{"formula": "c-elemental silicon", "case": "Sc_i center, charge +1, spin 1, about C3v symmetry, nucleus: Si with 4 Si at 2.32 to 2.49 Å and 1 Sc at 2.51 Å, 2.51 Å from the atom with the most spin, mean of 3 alike", "xc": "HSE06", "remark": "the ground state is unsure", "atomic spin population (Voronoi partitioning) [electrons]": 0.044, "s-orbital spin population in the atom's PAW sphere [electrons]": 0.005, "Np↑ − Np↓ in the atom's PAW sphere [electrons]": -0.004, "atomic d spin population ρd (PAW sphere) [electrons]": 0.009}
{"formula": "3C-SiC", "sg": "F-43m", "case": "N on C's site next to a vacancy of C, 3C polytype, charge 0, spin 1/2, about Cs symmetry, nucleus: Si with 4 C at 1.88 to 1.89 Å, 3.06 Å from the atom with the most spin, mean of 2 alike", "xc": "r²SCAN on HSE06 geometries", "atomic spin population (Voronoi partitioning) [electrons]": 0.014}
{"formula": "baddeleyite-type hafnium(IV) oxide", "case": "Cu_Hf center, charge -2, spin 1/2, about C1 symmetry, nucleus: Hf with 7 O at 1.99 to 2.27 Å, 3.73 Å from the atom with the most spin", "xc": "HSE06", "atomic spin population (Voronoi partitioning) [electrons]": 0.004, "atomic d spin population ρd (PAW sphere) [electrons]": 0.005}
{"formula": "quartz (silicon(IV) oxide)", "sg": "P3221", "case": "C_O-Mg_Si associate, charge -1, spin 1/2, about C1 symmetry, nucleus: Si with 4 O at 1.60 to 1.63 Å, 2.9 Å from the atom with the most spin", "xc": "r²SCAN on HSE06 geometries", "atomic spin population (Voronoi partitioning) [electrons]": 0.011}
{"formula": "β-trisilicon tetranitride", "case": "Fe_Si center, charge -1, spin 5/2, about Cs symmetry, nucleus: Fe with 4 N at 1.89 to 1.90 Å, part of the defect and with the most spin", "xc": "DD-PBE0 on HSE06 geometries", "atomic spin population (Voronoi partitioning) [electrons]": 4.101}